First-principles data

ZrTiNbSb in I4/mmm; HISS; calculated energy band gap: 0.0 eV
manganese gallium silicide Mn₅Ga₂Si in I4/mmm, #139; PBEsol+DMFT; calculated energy band gap: 0.0 eV
LiFeS2 in I-42d; r2SCAN; calculated energy band gap: 1.3 eV
cobalt platinum palladium silicide CoPtPd₂Si₅ in P3m1, #156, +1.5% uniaxial strain along [0001]; AM05; calculated energy band gap: 0.0 eV